Computed values

## gaseous SeMe(OSiMe3)
PBE0-D3(BJ) results
Se-C bond length (central atom to ligand): 1.930 Å
Se-O bond length (central atom to ligand): 1.797 Å
central Se atomic charge from intrinsic atomic orbitals: 0.43 e
Bader charge of the central Se atom: 0.58 e

## the reaction cyclo[CCCH2CHCCHCHCH2]* + O* → cyclo[CCCH2CHCCCHCH2]* + OH* on Rh(211)
harmonic transition-state theory on optB88-vdW//rev-vdW-DF2 results
remark: the same calculation in rev-vdW-DF2 missed its lab check on barriers
log10 of the forward rate coefficient in s⁻¹ per surface site at 200 °C, for unit coverages of the reactants: 0.4
log10 of the forward rate coefficient in s⁻¹ per surface site at 300 °C, for unit coverages of the reactants: 2.6
log10 of the forward rate coefficient in s⁻¹ per surface site at 400 °C, for unit coverages of the reactants: 4.2
base-10 logarithm of the per-site reverse rate constant in s⁻¹ at 300 °C and unit coverages: -1.1

## HBr adsorbed on α-cristobalite SiO2(101) with 4.9 F per nm², coverage 0.61 per nm², intact
r2SCAN+rVV10 results
surface preparation energy (distortion to the adsorption geometry): 0.01 eV
energy cost of distorting the adsorbate from its free geometry to its adsorbed geometry: 0.00 eV
interaction energy of adsorbate and substrate frozen in their adsorbed geometries: -0.25 eV
nonlocal vdW term of the adsorption energy: -0.12 eV
change in zero-point energy upon adsorption: 0.02 eV
maximum harmonic frequency of the adsorbate: 2614 cm^-1

## (NH3)_S in free-standing monolayer 2H-MoS2
rev-vdW-DF2 results
stable defect charge q (E_F = midgap): 0.00 e

## fluorinated wurtzite ZnO(10-10), with 11.9 F per nm²
r2SCAN ΔSCF on r2SCAN+rVV10 geometries results
remark: its lab check passed, but had no case like this; the surface is metastable, as it has a lower form
O 1s core-level binding energy of an interior atom about 6 Å below the surface (relative to vacuum, calibrated against one experimental peak): 537.17 eV

## cyclo[CH2CH2CH2CHCH] adsorbed on Si-terminated CoSi2(111)
optB88-vdW//rev-vdW-DF2 results
remark: the same calculation in rev-vdW-DF2 missed its lab check on binding energies
harmonic-oscillator adsorption free energy at 10 Pa, 200 °C: 0.63 eV
harmonic-oscillator adsorption free energy at 10 Pa, 300 °C: 0.91 eV
harmonic-oscillator adsorption free energy at 10 Pa, 400 °C: 1.18 eV

## Cd + Cd system (two neutral atoms in free space), most stable electronic state found within the spin-unrestricted approach
scalar-relativistic r2SCAN results
expectation value of the S² operator with the atoms 0.8 Å apart: 2.01
expectation value of the S² operator with the atoms 0.9 Å apart: 2.01
expectation value of the S² operator with the atoms 1 Å apart: 2.01
expectation value of the S² operator with the atoms 1.1 Å apart: 2.02
expectation value of the S² operator with the atoms 1.2 Å apart: 2.02
expectation value of the S² operator with the atoms 1.3 Å apart: 2.01

## formation of OsO2(SiH3O)(OH) from OsO4 and SiH4 via gas-phase addition
ωB97M-V//ωB97X-D3(BJ) results
remark: not checked against measurements
298 K reaction enthalpy: -238.6 kJ/mol
ΔG of reaction at 100 °C and 1 bar: -196.7 kJ/mol
ΔG of reaction at 200 °C and 1 bar: -184.8 kJ/mol
ΔG of reaction at 300 °C and 1 bar: -173.1 kJ/mol
ΔG of reaction at 400 °C and 1 bar: -161.5 kJ/mol

## reaction Ti(cyclo[CCHCHCHCH])* → Ti* + cyclo[CCHCHCHCH]* on Al-terminated γ-TiAl(110)
r2SCAN+rVV10//rev-vdW-DF2 results
remark: this method puts whole depositions too far uphill; the energy of spin polarization is rev-vdW-DF2's; the slab's lower magnetic state isn't used
reaction energy with each species adsorbed separately: 1.99 eV

## [1-10](221) symmetrical tilt boundary in β-tin
RPBE results
remark: not checked against measurements; the work of separation may be too high; the boundary is a wide layer
separation work: 0.50 J/m²

## Si vacancy near the SiO2/4H-SiC(0001) and (000-1) interfaces, site bound to 4 C in 4H-SiC, 6.4 Å from interface 2, where its (000-1) carbon face meets SiO2
HISS results
remark: one site in one model; the same calculation in HSE06 missed its lab check
U_eff (q = -2): 0.33 eV
U_eff (q = -3): 0.49 eV

## polar orthorhombic (Pca21) Hf0.5Zr0.5O2 with Sm on 12.5% of the cation sites and compensating vacancies on 3.12% of the O sites, stress-free, one quasi-random Hf14Zr14Sm4O62 cell
DFT-r2SCAN results
remark: not checked against measurements; the polar phase is strongly distorted
a-axis lattice constant: 5.249 Å
unit-cell edge b: 5.120 Å
unit-cell parameter c: 5.159 Å

## the aqueous reaction HCl + SiF(OSiH3)3 → SiFCl(OSiH3)2 + SiH3(OH), undissociated molecules at 1 mol/L in pure water, no explicit solvent
ωB97M-V/C-PCM//B3LYP-D4 results
remark: checked against only a few measurements
reaction Gibbs energy Δ_rG at 25 °C: 28.6 kJ/mol

## bare Pt(111) slab, reaction Mo(MeCp)(CO)2(NO) → C8H6MoNO3* + H* (by C-H scission; Mo(MeCp)(CO)2(NO) = dicarbonyl(methylcyclopentadienyl)(nitrosyl)molybdenum), supercell area 1.07 nm², p_gas = 10 Pa
transition-state theory on r2SCAN+rVV10 results
remark: this method missed its lab check on sticking probabilities; its electronic state is in doubt; with estimated vibrations
log10 of the forward prefactor in s⁻¹ at 250 °C, with the adsorbed state as the initial state: 12.5
log10 of the first-order rate constant for reaction of the adsorbed species, in s⁻¹, at 250 °C: 5.7

## thermal-mode ALD of Al3Ti, step 1 Ti(C6H6)2, step 2 Al(C2H5)3, on the Al-terminated Al3Ti(110) growth surface, doses: 10 Pa for 2 s then 100 Pa for 10 s, with 5 s purges
a mean-field microkinetic model on r2SCAN+rVV10//rev-vdW-DF2 (worse than guessing on published processes) results
remark: this model missed its lab check; the model has no sink for the precursor's carbon, so any that stays limits growth; saturation is unsure, as dense layers rebuild the surface; no growth of Al3Ti, with solid TiC favoured; that may be false, as this functional puts deposition too far uphill
net number of Al atoms deposited per unit area per cycle at 400 °C: 0.00 atoms/nm²
net number of Ti atoms deposited per unit area per cycle at 400 °C: 0.00 atoms/nm²

## non-crystalline In–Ga–Zn oxide with [In]:[Ga]:[Zn] = 5:1:6, In atom (bonded to 6 O; 2.85 Å from the defect) at interstitial H (charge -1; as a hydroxyl; nearest metals In at 2.6 Å, Zn at 2.6 Å, In at 2.7 Å, Zn at 2.7 Å and In at 2.8 Å)
DFT-r2SCAN results
remark: not checked against measurements; a learned potential made the glass; the structure isn't a minimum in HSE06; it may ionize in a larger cell; metals trap two of the electrons, and in HSE06 such forms are almost never as stable as charge +1; without the cell's charged background, about 0.2 eV higher per unit of positive charge; with the core hole its sign may differ
initial-state ΔBE(In 1s) vs. the In mean in the defect-free film: 0.14 eV
initial-state In 1s core-level shift (CLS) from the same atom's binding energy in the pristine structure: 0.04 eV